{"formula": "[Hg(NO₃)(H₂O)₅]⁺(aq) + NO₃⁻(aq) ⇌ [Hg(NO₃)₂(H₂O)₄](aq) + H₂O", "case": "ligand, in any protonation state: nitrate", "xc": "PBE0-D3(BJ)/SMD//B3LYP-D4 with 12 explicit outer waters", "remark": "the same calculation in ωB97M-V/SMD missed its lab check; the method's mean absolute error on like measurements is 3.3 log units", "log10 of the complex formation constant at 25 °C": -0.1}
{"formula": "dissociation of adsorbed PH₃ into adsorbed PH₂ and H on the Co/Si-terminated CoSi₂(110) surface", "xc": "RPBE//rev-vdW-DF2", "energy barrier for the surface reaction from the adsorbed initial state [eV]": 0.84, "transition-state energy referenced to the vapor-phase reactant [eV]": -0.07}
{"formula": "HfZrO4", "sg": "Pc", "case": "C on O's site next to W on Hf's site, polar orthorhombic phase, Hf and Zr in alternate (001) planes, charge 0, on the O site with 2 Hf at 2.04 to 2.13 Å and 1 Zr at 2.17 Å", "xc": "r2SCAN", "QTAIM charge of a single Hf atom 3.0 Å away from the defect centre [e]": 2.59, "QTAIM charge of a single O atom 3.0 Å away from the defect centre [e]": -1.32, "QTAIM charge of a single O atom 3.1 Å away from the defect centre [e]": -1.32, "QTAIM charge of a single O atom 3.2 Å away from the defect centre [e]": -1.32, "QTAIM charge of a single O atom 3.3 Å away from the defect centre [e]": -1.32, "QTAIM charge of a single O atom 3.4 Å away from the defect centre [e]": -1.34}
{"formula": "individual rhodium adatom on the surface of monolayer 1T-SnS₂", "xc": "PBEsol", "remark": "the same calculation in r2SCAN+rVV10 missed its lab check on metal adatoms", "Ead, free-atom reference (negative for exothermic adsorption) [eV]": -5.708}
{"formula": "single Co atom adsorbed on the Ru(0001) surface at 1/4 ML N coverage", "xc": "transition-state theory on r2SCAN+rVV10 with PBEsol's prefactor", "remark": "not checked against measurements; the slab's magnetism may be an artefact; the added element's arrangement is assumed", "hopping rate per path in the easiest direction at 25 °C [s⁻¹]": 2.4e+06, "hopping rate per path in the easiest direction at 100 °C [s⁻¹]": 4.5e+07, "hopping rate per path in the easiest direction at 250 °C [s⁻¹]": 1.3e+09, "hopping rate per path in the easiest direction at 400 °C [s⁻¹]": 8.1e+09}
{"formula": "zinc-blende Si₀.₅Ge₀.₅", "sg": "F4̄3m", "case": "complex formed by a substitutional carbon impurity at the silicon site and the hydrogen interstitial, an ordered alloy, charge 0, C3v symmetry, local vibrational mode: the highest of 4, mainly a stretch of C-H", "xc": "r2SCAN", "harmonic vibrational wavenumber [cm^-1]": 2713, "ω_harm (64-site cell, 1 k-point) [cm^-1]": 2711, "harmonic vibrational frequency of the deuterated defect (H → D) [cm^-1]": 1992, "harmonic wavenumber ν̃ with the defect's carbon-12 atom replaced by carbon-13 [cm^-1]": 2705}
{"formula": "the aqueous cleavage of the Ge-H bond of GeH(SiH3)2-H (a cluster model of SiGe) by OH⁻ with N(CH3)4⁺", "case": "3 further explicit waters, etchant at 1 mol/L, its parts already together, direct path with no adduct", "xc": "r2SCAN-D4/SMD//B3LYP-D4", "remark": "this method missed its lab check; rough, as its top isn't a saddle; ωB97M-V's barriers for Ge and SiGe are far above those from measured etch rates", "free energy of activation ΔG_act (25 °C, max. rise from reactants or any prior minimum) [kJ mol⁻¹]": 133.1, "common logarithm of the transition-state theory (TST) rate per bond per second with 1 molar pre-associated etchant at 25 °C": -10.5}
{"formula": "beta-gallium oxide", "case": "substitutional selenium impurity at the oxygen site, O sublattice position coordinated by 4 Ga atoms, mean separation 2.01 Å, total spin magnetization 0 μB (charge state +6), 1 μB (charge state +5)", "xc": "DD-r2SCAN", "remark": "it has rearranged away from the named sites; one charge is never the lowest (negative U); an unsure charge correction", "ΔQ (+6/+5) [amu^½ Å]": 3.85, "maximum atomic displacement between charge states +6 and +5 [Å]": 0.32}
{"formula": "rock-salt Al₀.₇₅Sc₀.₂₅N with compensating cation and N vacancies on 2.08% and 2.08% of their respective sites", "case": "0 GPa, Al₃₅Sc₁₂N₄₇ quasirandom supercell, single configuration", "xc": "r2SCAN", "remark": "the same calculation in r2SCAN+rVV10 missed its lab check", "relative energy with respect to the wurtzite phase [meV per formula unit]": 161.6}
{"formula": "bare anatase TiO2(001)", "case": "etch step *OH + *OH → *O + H2O(g) (H2O forming from OH and a neighbouring OH; once the site has reacted with 2 HCl), 1.28 nm² cell", "xc": "r2SCAN+rVV10", "remark": "the reference surface relaxed to a lower form; the saddle covers only a later part of the step; the surface is metastable, as it has a lower form", "Bader charge of the reacting H atom at the transition state [e]": 0.64}
{"formula": "reaction Rh(acac)3* → Rh(acac)2* + acac* on Rh(111) precovered with 5.7 CO per nm²", "case": "1.57 nm² cell, acac: acetylacetonate", "xc": "r2SCAN+rVV10//rev-vdW-DF2", "remark": "the same calculation in rev-vdW-DF2 missed its lab check on clean surfaces' barriers; the saddle has no imaginary mode on a rigid slab; DFT didn't follow the whole path; the slab's lower magnetic state isn't used; the clean surface's value is doubtful", "transition-state destabilisation relative to the clean surface, both energies referenced to the gas (positive = less stable) [eV]": 0.35}
{"formula": "iron", "sg": "Im3̄m", "case": "(100) cleavage with H occupying interstitial sites on the fracture plane, 3.22 H atoms/nm² (1 per 4 primitive surface cells), charge-neutral supercell, cleaved between atomic layers 1.39 Å apart", "xc": "r2SCAN on rescaled PBEsol geometries", "remark": "not checked against measurements", "Griffith work of fracture after relaxation (both fracture surfaces together) [J m-2]": 4.63}
{"formula": "bare h-La₂O₃(0001)", "case": "O atom (bonded to H and C, and to 2 La of the surface) of intact adsorbed HCOOH, areal coverage of 0.83 per square nanometer", "xc": "r2SCAN ΔSCF on r2SCAN+rVV10 geometries", "remark": "its lab check passed, but had no case like this; the substrate's O line converged slowly; at best metastable, as a reacted form is lower; a bond of the surface opens; a little less sure, as it converged slowly", "ΔBE(O 1s) vs. the substrate peak [eV]": 3.86, "O 1s core-level shift from the substrate line (final-state part only) [eV]": 1.50}
{"formula": "Si2CN4", "sg": "Aea2", "case": "Sc on Si's site", "xc": "HSE06", "d_min(Sc–N), q = +1 [Å]": 1.99, "Sc off-site displacement, q = +1 [Å]": 0.30, "d_min(Sc–N), q = 0 [Å]": 2.00, "Sc off-site displacement, q = 0 [Å]": 0.30, "d_min(Sc–N), q = -1 [Å]": 2.02, "Sc off-site displacement, q = -1 [Å]": 0.33}
{"formula": "GaN(101̄0) with each topmost Ga capped by one NH₂ and each topmost N by one H", "case": "etch step *Ga + *NH2 + HCl(g) + H2O(g) → *Ga-Cl + H2O(g) + NH3(g) (HCl turning NH2 into NH3, with H2O as the proton's relay), supercell cross-section 0.99 nm²", "xc": "r2SCAN+rVV10", "remark": "not checked against measurements; a higher saddle may lie on the way; a lower path may exist; the saddle covers only a later part of the step; the saddle covers only part of the step", "transition-state energy relative to the adsorbed products [eV]": 0.98}
{"formula": "OCHC(C)CHO* dissociation into CCCHO* and HCO* on Ir(100)", "xc": "r2SCAN+rVV10//rev-vdW-DF2", "remark": "not checked against measurements", "reaction energy for separately adsorbed reactants and products [eV]": -0.38}
{"formula": "WCl6 adsorbed on Si-terminated tetragonal WSi2(112) precovered with 14.5 Si per nm²", "case": "1.24 nm² cell", "xc": "rev-vdW-DF2", "remark": "the layer rearranges into a lower form than its reference; an adsorbed state may be short-lived; the search may have missed a lower arrangement of the layer", "shortest interfacial Cl–Si bond, adsorbate Cl to surface Si [Å]": 2.20, "length of the longest W-Cl bond within the adsorbed species [Å]": 2.65}
{"formula": "monoclinic hafnium oxide", "sg": "P2₁/c", "case": "complex formed by a substitutional carbon impurity at the oxygen site and a substitutional lutetium impurity at the hafnium site, ground-state configuration in each charge state", "xc": "HSE06", "remark": "the supercell may bias an open shell's anisotropy; not checked against measurements", "P_min (q = 0), lowest principal value of the elastic dipole tensor Pij (P > 0 for expansion) [eV]": 3.6, "P2 (q = 0), elastic dipole tensor eigenvalue with P1 ≤ P2 ≤ P3 (positive for expansion) [eV]": 10.2, "largest principal value of the elastic dipole tensor in charge state 0 (positive for lattice expansion) [eV]": 17.7}
{"formula": "gaseous MgPh2", "case": "name: diphenylmagnesium", "xc": "binary-encounter-Bethe (BEB) theory on G0W0 levels//ωB97X-D3(BJ)", "remark": "this method missed its lab check", "σ_max (total electron-impact ionization) [Å²]": 32.2}
{"formula": "Sn on Ga's site near the interface of amorphous Al2O3 on amorphous InGa3Zn2O8", "case": "4.3 Å into the amorphous InGa3Zn2O8 from interface 1, at a site bonded to 4 O", "xc": "HSE06", "remark": "one site in one model", "total spin moment in charge state +1 [μ_B]": 0.00, "shortest bond length of the Sn atom, to O, charge state +1 [Å]": 2.011, "IAO charge of the Sn atom, charge state +1 [e]": 1.74}
{"formula": "Sb2Te3", "sg": "R-3m", "case": "tetradymite structure, in tension along [2-1-10], other stresses relaxed", "xc": "r2SCAN+rVV10", "remark": "past the first instability in r2SCAN+rVV10", "length of the most stretched Sb–Te bond at 20% tensile strain [Å]": 3.301, "length of the most stretched Sb–Te bond at 22.5% tensile strain [Å]": 3.329, "length of the most stretched Sb–Te bond at 24.2% tensile strain [Å]": 3.348, "length of the most stretched Sb–Te bond at 25% tensile strain [Å]": 3.353, "length of the most stretched Sb–Te bond at 25.6% tensile strain [Å]": 3.359, "length of the most stretched Sb–Te bond at 26.2% tensile strain [Å]": 3.363}
{"formula": "monoclinic zirconia", "case": "complex formed by a substitutional germanium impurity at the zirconium site and a substitutional scandium impurity at the zirconium site, charge 0, spin 1/2, about C1 symmetry, nucleus: Zr with 7 O at 2.08 to 2.22 Å, 3.17 Å from the atom with the most spin", "xc": "r2SCAN on HSE06 geometries", "remark": "a lower, rearranged state exists", "⁹¹Zr quadrupole coupling constant CQ [MHz]": -24.9, "N↑ − N↓ in the atom's Voronoi cell [electrons]": -0.005}
{"formula": "zinc-blende gallium phosphide", "case": "substitutional mercury impurity at the gallium site, charge 0, spin 1/2, about Cs symmetry, nucleus: P with 4 Ga at 2.36 to 2.37 Å, 3.76 Å from the atom with the most spin, mean of 2 alike", "xc": "PBEsol on HSE06 geometries", "remark": "probably depends on the cell's size; sensitive to the k-mesh; the isotropic part lacks core polarization; in a test radical the isotropic part was over 25% off the all-electron value", "isotropic hfcc a(³¹P) [MHz]": 12.8, "³¹P dipolar HFC A_dip (A∥ = A_iso + 2A_dip) [MHz]": 13.5}
{"formula": "a-In–Ga–Zn–O with cation ratio In:Ga:Zn = 3:2:1", "case": "O atom (bonded to 2 In and 1 Ga; 3.87 Å from the defect) at interstitial H (charge +1; as a hydroxyl; nearest metals In at 2.6 Å, In at 2.6 Å, Ga at 2.6 Å, Ga at 2.7 Å and In at 3.0 Å)", "xc": "r2SCAN", "remark": "such values missed their lab check; a learned potential made the glass", "C_Q(¹⁷O) [MHz]": 5.28, "quadrupolar asymmetry parameter ηQ": 0.82}
{"formula": "zircon (ZrSiO₄)", "case": "substitutional aluminum impurity at the silicon site, charge 0, spin 1/2, about Cs symmetry, nucleus: Si with 4 O at 1.62 to 1.63 Å, 3.3 Å from the atom with the most spin", "xc": "DD-PBE0 on HSE06 geometries", "remark": "a lower, rearranged state exists", "N↑ − N↓ in the atom's Voronoi cell [electrons]": -0.001}
{"formula": "Mg on Ga's site with added H near the interface of Al2O3 on GaN(0001)", "case": "6.2 Å deep in GaN, interface 1, Ga-face (0001) GaN/Al₂O₃", "xc": "r2SCAN", "remark": "one site in one model; not checked against measurements", "passivation reaction energy relative to H₂ molecules, with the Fermi level at GaN midgap (negative if exothermic) [eV]": 0.17}
{"formula": "silicon", "sg": "Fd3̄m", "case": "Ir substituting for Si at an undissociated 60° dislocation, Burgers vector 1/2⟨110⟩, line along ⟨110⟩, glide plane (111), core structure: glide set, with a 5/7 ring and its core atoms paired along the line, one defect per 15.4 Å of line", "xc": "r2SCAN", "nearest-neighbor distance of Ir in bulk, q = +1 [Å]": 2.32, "Löwdin atomic charge on Ir in the bulk (q = +1) [e]": 0.17}
{"formula": "product complex of the gas-phase ligand exchange Sb(N(CH3)2)3 + BH3 → SbH(N(CH3)2)2 + BH2N(CH3)2", "case": "S = 0", "xc": "ωB97X-D3(BJ)", "Sb–N distance (bond broken in the reaction) [Å]": 2.45, "MBO(Sb–N) for the bond broken during the reaction": 0.32, "B–H distance (bond broken in the reaction) [Å]": 3.12, "MBO(B–H) for the bond broken during the reaction": 0.00, "Sb-H internuclear distance for the bond formed in going from reactants to products [Å]": 1.70, "Sb-H MBO (bond formed on reaction)": 0.93}
{"formula": "the reaction Al(C2H5)2Cl* → Al(C2H5)Cl* + C2H5* on Al/Cu-terminated η2-CuAl(001) (axes b < c < a)", "xc": "rev-vdW-DF2", "remark": "this method missed its lab check; no saddle was found on the path", "peak energy of the proposed reaction pathway with respect to the adsorbed reactant [eV]": 0.15, "apparent barrier along the proposed path, referenced to the gas-phase reactant [eV]": -1.65}
{"formula": "zinc-blende InP", "sg": "F-43m", "case": "Pt on In's site, in its lowest form at each charge", "xc": "r2SCAN", "remark": "the spin is unsure", "relaxation volume at charge -1, Fermi level at the top of the valence band [Å^3]": -14.1, "relaxation volume ΔV_rel of the -1 charge state, Fermi energy at the conduction band edge [Å^3]": -27.8, "biaxial strain coefficient of the defect formation energy ((001) plane, tensile positive), lowest value over all orientations, charge state -1, Fermi energy at the valence-band edge [meV/%]": 17, "biaxial strain coefficient of the defect formation energy ((001) plane, tensile positive), highest value over all orientations, charge state -1, Fermi energy at the valence-band edge [meV/%]": 73, "strain derivative of the defect formation energy for uniaxial stress along [110] (tensile strain positive), charge state -1, EF at the VBM, minimum over defect orientations [meV/%]": -24, "max ∂E_form/∂ε for [110] uniaxial stress, tension positive, maximum taken over orientations, charge state q = -1, εF = VBM [meV/%]": 41}
{"formula": "ruthenium aluminide", "sg": "Pm3̄m", "case": "Mn_Al-O_i pair, CsCl structure type, 108 lattice sites, pair separation 3.38 Å, no common host nearest neighbours, O with 2 Al and 2 Ru nearest neighbours", "xc": "r2SCAN", "Mn magnetic moment [μ_B]": 3.13, "O magnetic moment [μ_B]": 0.00}
{"formula": "P replacing one Si atom near the interface of the Si₃N₄/Si(001) stack after H addition", "case": "9.3 Å deep in Si, measured from interface 1", "xc": "HSE06", "remark": "one site in one model; the passivant doesn't stay bonded at the defect; its depth differs with its charge; this method missed its lab check", "thermodynamic transition level ε(+1/0) relative to the Si valence band maximum [eV]": 0.29}